DFT results

With PBE+D3(BJ), we obtain for Be4Te3Se (space group P-43m) (remark: doubtful: it includes the strain energy of another functional's geometry) an energy of mixing from BeTe and BeSe in the F-43m structure of 26.57 meV/atom.